First-principles data

compound; functional; result
Li–O complex in Al9Ga27N36; HSE06 level and multiphonon plus radiative capture, with detailed balance; DLTS peak temperature Tm 457 K
melilite-type Sr2ZnGe2OS6; DFT (r2SCAN); net magnetic moment μ 0.0 μB/atom